DFT results

CSi9 (space group I-4), sheared by +3% between the [100] and [001] axes by r2SCAN meta-GGA -> E_strained − E_unstrained 4.953 meV atom⁻¹, shear stress σ_s 2.997 GPa
Ag3Sb (space group P-6m2), biaxial ε_∥ = -2%, (0001) plane by vdW-DF2 -> E_strained − E_unstrained 3.189 meV atom⁻¹, mean in-plane stress σ_∥ (positive = tensile) -1.277 GPa